Computed values

Bi5SbTe9, nanosheet
functional: HSE06
ionization potential: 5.61 eV

delafossite CuInO2 (R-3m), (11-20) surface, 8.4 Å film
functional: HSE06
ionization potential: 5.20 eV

Al4PBi2Sb(11-20) surface (P3m1), d_slab = 6.5 Å
functional: PBE
ionization potential: 4.72 eV

SnGeF4 (P21), nanosheet, 2 monolayers
functional: LDA
ionization potential: 6.60 eV